DFT results

Co2HfSi2(100) slab (No. 139), t_film = 7.4 Å | GGA-PBEsol | near-Fermi-level density of states (DOS, window half-width ≈ 0.2 eV): 0.966 states/eV per atom
bct indium(001) slab, t_film = 11.4 Å | GGA-PBE | work function φ: 3.81 eV; vs measured: In (I4/mmm): work function 4.2 eV (clean surface in vacuum)